Simulation summary

ScMg3 [Pm-3m], on the lattice of ScIn3; DFT-PBE; density of states within about 0.2 eV of the Fermi level 0.922 states/eV per atom; shear modulus (Hill average) 16.12 GPa; Young's modulus (Hill average) 42.87 GPa; elastic constant C11 45.54 GPa; elastic constant C12 40.26 GPa; elastic constant C44 41.92 GPa
TaWMoP3 [Cm]; DFT (r2SCAN); energy of formation -0.7 eV per atom
SnSiS2Se2 [C2], +1.5% biaxial strain in the (001) plane; DFT-PBEsol; lattice constant a 8.281 Å; lattice constant b 9.590 Å; lattice constant c 5.692 Å; density 3.798 g/cm³; mean distance to the nearest neighbour 2.235 Å; shortest distance from Sn to its first shell of neighbours 2.448 Å
fcc iron; DFT-PBE (remark: not the ground state); net moment 1.1 μB per atom [observed: Fe (fcc, Fm-3m): saturation moment per atom 2.5 μB (film, metastable fcc, epitaxial, high-spin, lattice constant 3.65 A)]